First-principles data

wurtzite BeO in P63mc, at 10 GPa | DFT (PBEsol) | unit cell dimension a 2.657 Å | unit-cell parameter c 4.315 Å | crystal density 3.148 g/cm³ | mean NN distance 1.622 Å | shortest Be nearest-neighbour distance 1.622 Å | maximum first-shell bond length around beryllium 1.629 Å [experiment: BeO (P63mc) at ambient pressure: density 3000 kg/m³ (300 K); BeO (wurtzite, P63mc) at ambient pressure: a = 2.7, c = 4.38 Å]
calcium digermanide in #139 | DFT (PBEsol) | volume per atom 23 Å3/atom
TiSi2C3 in #119 | DFT (PBE) | theoretical band-gap energy 0.9 eV
zinc blende indium monophosphide, (111) plane strained biaxially by +2%, remaining dimensions unchanged | DFT-LDA (remark: doubtful: the gap is so narrow that the bands may be inverted) | CBM effective mass 0.02 m_e [experiment: unstrained InP (F-43m): electron mass 0.077 m_e (conductivity)]
Ruddlesden-Popper Ba2SnO4 in I4/mmm, -0.8% uniaxial strain along [001] | optB88-vdW | CBM effective mass 0.37 m_e
Li2CuSb in #216 | DFT (PBEsol) | harmonic average of the effective mass of holes over crystal directions 0.137 m_e
InGaPSb in P4mm | AM05 | electronic DOS in a window of about ±0.2 eV centered on the Fermi energy 0.355 states/eV per atom | mean Fermi velocity ⟨vF⟩ 8.271 10⁵ m/s
LiBaBi in P63/mmc | DFT (PBEsol) (remark: doubtful) | εs 31